DFT results

| crystal | space group | system | method | bulk modulus [GPa] |
|---|---|---|---|---|
| Nb3WAl2B2 | P3m1 | - | PET-OMat-S (machine-learned potential) | 158 |
| tetragonal Hf8CoPd3 | P4/mmm | - | MACE-MPA-0 (machine-learned potential) | 137 |
| rhombohedral AuNi2IO6 | R3 | - | PET-OMat-S (machine-learned potential) | 114 |
| Y4Hf3 | I4/mmm | - | PET-OMat-S (machine-learned potential) | 51 |
| tetragonal Ta2Mn4GeSi | P4/mmm | with the lattice vectors of V2Mn4GeSi | PET-OMat-S (machine-learned potential) | 321 |
| monoclinic La3Au2Si4 | C2/m | - | DFT (PBEsol) | 98 |
| tetragonal FeIr8 | I4/mmm | - | PET-OMat-S (machine-learned potential) | 258 |
| SrSi4O9 | C2 | - | HSE06 hybrid DFT | 155 |
| tetragonal Cu3NbSe4 | I-42m | - | r2SCAN meta-GGA | 71 |
| hexagonal Zr3PtNiMnAl3 | P-6 | - | DFT (PBEsol) | 153 |
| orthorhombic Cu2ZnHfS4 | Pmn21 | - | PET-OMat-S+D3(BJ) (machine-learned potential) | 81 |
| TaWMo2Si2Ge6 | Imm2 | - | MACE-MPA-0 (machine-learned potential) | 169 |